* hexagonal AlCu<sub>2</sub>Ca in P6<sub>3</sub>/mmc, neutral calcium antisite on the aluminum site, 32-atom supercell: DFT-PBEsol density of states within about 0.4 eV of the Fermi energy 0.473 states/eV per atom
* trigonal MoNb<sub>2</sub>ZrS<sub>8</sub> in P3m1, tantalum replacing niobium (site 1 of 2), 1 out of 6: r²SCAN+rVV10 (remark: doubtful: the cells may be in different spin or electronic states, so their differences needn't come from the stated change) density of states within about 0.4 eV of the Fermi energy 0.299 states/eV per atom, net spin magnetic moment per cell 0.082 Bohr magnetons, max. atomic spin moment m<sub>s</sub> 0.609 Bohr magnetons
* trigonal ordered Zr<sub>0.25</sub>Ti<sub>0.75</sub>V<sub>2</sub> in P3m1, hafnium replacing vanadium (site 1 of 4), 1 out of 24: hybrid DFT (HSE06) density of states within about 0.4 eV of the Fermi energy 1.123 states/eV per atom
* tetragonal AgIrRu<sub>6</sub> in P4/mmm, palladium replacing silver, 1 out of 4: HSE12 density of states within about 0.4 eV of the Fermi energy 0.750 states/eV per atom
* hexagonal Cu<sub>3</sub>Pt in P6<sub>3</sub>/mmc: DFT-PBEsol density of states within about 0.4 eV of the Fermi energy 0.425 states/eV per atom
* orthorhombic CrHfP in Pnma: DFT-PBEsol density of states within about 0.4 eV of the Fermi energy 0.849 states/eV per atom, electron spin polarization in an energy window around E<sub>F</sub> 32.10 %, max. atomic spin moment m<sub>s</sub> 0.862 Bohr magnetons
* orthorhombic CoYbCsS<sub>3</sub> in Cmcm, neutral ytterbium self-interstitial, 36-atom supercell: DFT-PBEsol (remark: doubtful; 4f moments left out) density of states within about 0.4 eV of the Fermi energy 0.599 states/eV per atom, electron spin polarization in an energy window around E<sub>F</sub> -20.96 %, net spin magnetic moment per cell 11.48 Bohr magnetons, max. atomic spin moment m<sub>s</sub> 2.181 Bohr magnetons
* Au3Cu in Pm-3m, Lu substituting for Au, 1 in 24: hybrid DFT (HSE06) density of states within about 0.4 eV of the Fermi energy 0.260 states/eV per atom
* orthorhombic SnRu<sub>2</sub>La<sub>5</sub> in Fmmm, neutral ruthenium antisite on the lanthanum site (site 3 of 3), 32-atom supercell: DFT (r2SCAN) density of states within about 0.4 eV of the Fermi energy 0.785 states/eV per atom
* orthorhombic ZrHf<sub>2</sub>N in Pnna: DFT-PBEsol density of states within about 0.4 eV of the Fermi energy 0.643 states/eV per atom
* tetragonal Ir<sub>9</sub>HfSc<sub>2</sub> in P4/mmm: r²SCAN+rVV10 density of states within about 0.4 eV of the Fermi energy 0.835 states/eV per atom
* Pt4Cu3Sn in I4/mmm, neutral Cu vacancy (next to 4 Cu and 8 Pt), 32-atom cell: DFT-PBEsol density of states within about 0.4 eV of the Fermi energy 0.424 states/eV per atom
* alpha-VSr<sub>2</sub>O<sub>4</sub> in I4/mmm, cobalt replacing vanadium, 1 out of 5: r²SCAN+rVV10 (remark: doubtful: the run may have ended in a false, metastable or unconverged electronic or spin state) density of states within about 0.4 eV of the Fermi energy 0.245 states/eV per atom, electron spin polarization in an energy window around E<sub>F</sub> 32.62 %, net spin magnetic moment per cell 5.914 Bohr magnetons, max. atomic spin moment m<sub>s</sub> 2.809 Bohr magnetons
* L12 Ni3Ge in Pm-3m: optB86b-vdW density of states within about 0.4 eV of the Fermi energy 0.688 states/eV per atom
* Nb4O5 in P42/nmc, N substituting for O (site 1 of 2), 1 in 20: hybrid DFT (HSE06) density of states within about 0.4 eV of the Fermi energy 0.203 states/eV per atom
* hexagonal ScYB<sub>4</sub> in P6/mmm, neutral carbon at an interstitial site, 24-atom supercell: r²SCAN+rVV10 density of states within about 0.4 eV of the Fermi energy 0.262 states/eV per atom
* In3GeO6 in Cmc21: DFT (LDA) density of states within about 0.4 eV of the Fermi energy 0.116 states/eV per atom
* Ba2Pt3PdGa4 in C222: hybrid DFT (HSE06) density of states within about 0.4 eV of the Fermi energy 0.429 states/eV per atom
* Mg3Pd4Al2 in P-3m1, neutral Mg vacancy (8-fold site), 36-atom cell: TM density of states within about 0.4 eV of the Fermi energy 0.396 states/eV per atom
* ZrTi2V2N5 in R-3m: vdW-DF2 density of states within about 0.4 eV of the Fermi energy 0.623 states/eV per atom
* monoclinic Zn<sub>2</sub>Ag<sub>2</sub>CaBa in C2/m, magnesium replacing calcium, 1 out of 4: vdW-DF-C09 density of states within about 0.4 eV of the Fermi energy 0.574 states/eV per atom
* tetragonal In<sub>2</sub>ZnZr<sub>3</sub> in P4/mmm, silver replacing indium, 1 out of 18: MS-PBEl density of states within about 0.4 eV of the Fermi energy 0.755 states/eV per atom
* Ag3AsO4 in P-43n, Se substituting for As, 1 in 4: DFT-PBEsol density of states within about 0.4 eV of the Fermi energy 0.052 states/eV per atom
* YTaCo4B4 in P4/mmm, neutral Ta vacancy, 40-atom cell: DFT (r2SCAN) density of states within about 0.4 eV of the Fermi energy 0.457 states/eV per atom